We ran r2SCAN on La4PdCu2Si3HCl [R3m] and found that its density is 5.94 g/cm³, its energy above the lowest-energy combination of other phases is -16 meV atom⁻¹ and its electronic DOS g(E_F) is 0.32 per eV per atom. We ran r2SCAN on Hf2ZrTaO3NS4 [P1] and found that its density is 7.48 g/cm³ and its cohesive energy is 6.64 eV atom⁻¹. When Ba2AgHfAsO3 [P4/nmm] is calculated with r2SCAN, the density is 7.71 g/cm³, the energy above the lowest-energy combination of other phases is 164 meV atom⁻¹ and the cohesive energy is 5.57 eV atom⁻¹. We ran r2SCAN on Rb5Mn2O8(O2)2 [P2_1/m] and found that its density is 3.07 g/cm³, its energy above the lowest-energy combination of other phases is 42 meV atom⁻¹ and its cohesive energy is 3.78 eV atom⁻¹. When Mn3V3O8 [P-1] is calculated with r2SCAN, the density is 4.85 g/cm³ and the cohesive energy is 5.70 eV atom⁻¹. We ran r2SCAN+rVV10 on Cs2Cu2HgSeS2 [Cmcm] and found that its density is 5.03 g/cm³, its energy above the lowest-energy combination of other phases is 115 meV atom⁻¹ and its cohesive energy is 3.08 eV atom⁻¹. We ran r2SCAN on In2GaN3 [P6_1] and found that its density is 6.73 g/cm³, its energy above the lowest-energy combination of other phases is 27 meV atom⁻¹ and its cohesive energy is 3.92 eV atom⁻¹. We ran r2SCAN on HfPt5Si [P4/mmm] and found that its density is 17.79 g/cm³, its energy above the lowest-energy combination of other phases is -28 meV atom⁻¹, its cohesive energy is 6.67 eV atom⁻¹ and its electronic DOS g(E_F) is 0.14 per eV per atom. Experimentally, Y2Si2O7 (phase not stated) has a density of 4.06 g/cm³. We ran r2SCAN+rVV10 on YDS [P-1] and found that its density is 4.35 g/cm³, its energy above the lowest-energy combination of other phases is -23 meV atom⁻¹ and its cohesive energy is 7.03 eV atom⁻¹. We ran r2SCAN on CaIrZn [Cmcm] and found that its density is 8.51 g/cm³, its energy above the lowest-energy combination of other phases is 67 meV atom⁻¹, its cohesive energy is 4.00 eV atom⁻¹ and its electronic DOS g(E_F) is 0.44 per eV per atom. We ran r2SCAN on IrOsSbTeSeS [Pc] and found that its density is 10.62 g/cm³, its energy above the lowest-energy combination of other phases is 92 meV atom⁻¹ and its cohesive energy is 4.60 eV atom⁻¹. We ran r2SCAN+rVV10 on LiC4 [R-3m] and found that its density is 2.49 g/cm³, its energy above the lowest-energy combination of other phases is 118 meV atom⁻¹, its cohesive energy is 6.41 eV atom⁻¹ and its electronic DOS g(E_F) is 0.16 per eV per atom. We ran r2SCAN on Ba2GeSi7O18 [P1] and found that its density is 3.29 g/cm³, its energy above the lowest-energy combination of other phases is 44 meV atom⁻¹ and its cohesive energy is 6.20 eV atom⁻¹. We ran r2SCAN on CsCe12O24 [P2/m] and found that its density is 6.44 g/cm³, its energy above the lowest-energy combination of other phases is 24 meV atom⁻¹, its cohesive energy is 6.75 eV atom⁻¹ and its electronic DOS g(E_F) is 0.45 per eV per atom. We ran r2SCAN+rVV10 on Na2SnGeP2 [Pm] and found that its density is 3.56 g/cm³, its energy above the lowest-energy combination of other phases is 27 meV atom⁻¹ and its cohesive energy is 3.17 eV atom⁻¹. We ran r2SCAN+rVV10 on TiSi2N4 [P-3m1] and found that its density is 3.73 g/cm³, its energy above the lowest-energy combination of other phases is 99 meV atom⁻¹ and its cohesive energy is 6.21 eV atom⁻¹.